Calculated properties

* NaRhO2 (R3m, no. 160): GGA-PBEsol (remark: doubtful; without LO-TO splitting) highest optical phonon frequency at Γ 513 cm-1
* Pd6AgAu3In2 (Cm, no. 8): HSE06 hybrid DFT ΔEf -0.46 eV atom⁻¹
* Nb2Al (I4/mcm, no. 140): HSE06 hybrid DFT N(E) within ~0.2 eV of EF 0.523 states/eV per atom
* BaCa3MgTe5 (Cm, no. 8): HSE06 hybrid DFT theoretical bandgap 2.19 eV